Computed values

r2SCAN run on MgZnS2 (P-4m2) finished: mean CLTE (1000 K) = 7.6 ppm/°C, mean CLTE (1300 K) = 7.7 ppm/°C